Calculated properties

With r²SCAN+SOC, we obtain for CuZn2Ga (space group P4/mmm, #123) an average DOS within approximately ±0.2 eV of the Fermi level of 0.287 states/eV per atom.